First-principles data

DFT (r2SCAN) gives the (10-10) surface of Yb2Pb (P63/mmc) (ending in half a plane of Yb over YbPb) a mean tensile surface stress (τ11 + τ22)/2 of 0.5 N/m.
DFT (r2SCAN) gives the (101) surface of CaNi2As2 (I4/mmm) (ending in As over Ni) a mean tensile surface stress (τ11 + τ22)/2 of 1.2 N/m.